{"formula": "a-SiO₂ with an OH site density of 4.1 sites/nm²", "case": "reaction O-H* + MoO2Cl2 → O-MoO2Cl* + HCl at a full inhibitor layer of HCOOH (bound by HCOOH + OH* → CHO2* + H2O; 4.1 per nm²), less one molecule per cell,, 1.45 nm² supercell, gas pressure 10 Pa", "xc": "transition-state theory on r²SCAN+rVV10", "remark": "not checked against measurements; one patch of a glass that a learned potential made; the slab has a lower form; with estimated vibrations", "log10 of the net rate per site in s⁻¹ at 250 °C, for this reaction in the absence of competing ones": -2.4, "log10 of the net rate per site in s⁻¹ at 400 °C, for this reaction in the absence of competing ones": -2.1, "log10 of the net rate per site in s⁻¹ at 550 °C, for this reaction in the absence of competing ones": -1.8}
{"formula": "NH₂/NH-terminated amorphous Si₃N₄ (4.3 NH₂/nm², 4.3 NH/nm²)", "case": "reaction N-H* + Ru(EtCp)2 → N-Ru(EtCp)* + EtCpH (Ru(EtCp)2 = bis(ethylcyclopentadienyl)ruthenium) at a full inhibitor layer of trichloro(propyl)silane (bound by Si(nPr)Cl3 + H* → SiC3H7Cl2* + HCl; 2.6 per nm²), 1.16 nm² supercell, gas pressure 10 Pa", "xc": "transition-state theory on HSE06-D3(BJ)//r²SCAN+rVV10", "remark": "not checked against measurements; a higher saddle may lie on the way; its edge-sharing tetrahedra may be unusually reactive; one patch of a glass that a learned potential made; the slab has a lower form; with estimated vibrations", "log10 of the net rate per site in s⁻¹ at 150 °C, for this reaction in the absence of competing ones": -44.4, "log10 of the net rate per site in s⁻¹ at 250 °C, for this reaction in the absence of competing ones": -36.2, "log10 of the net rate per site in s⁻¹ at 350 °C, for this reaction in the absence of competing ones": -30.6}
{"formula": "clean Ru(0001)", "case": "reaction Ru(tmm)(CO)3 → C7H5O3Ru* + H* (by C-H scission; Ru(tmm)(CO)3 = tricarbonyl(trimethylenemethane)ruthenium) at a full inhibitor layer of benzaldehyde (bound by benzaldehyde → C7H5O* + ½ H2; 2.5 per nm²), 1.57 nm² supercell, gas pressure 10 Pa", "xc": "transition-state theory on optB88-vdW//r²SCAN+rVV10", "remark": "not checked against measurements; assumes that the H is carried off; the inhibitors move aside, over an unknown barrier; with estimated vibrations", "log10 of the net rate per site in s⁻¹ at 150 °C, for this reaction in the absence of competing ones": -18.6, "log10 of the net rate per site in s⁻¹ at 250 °C, for this reaction in the absence of competing ones": -15.3, "log10 of the net rate per site in s⁻¹ at 350 °C, for this reaction in the absence of competing ones": -13.0}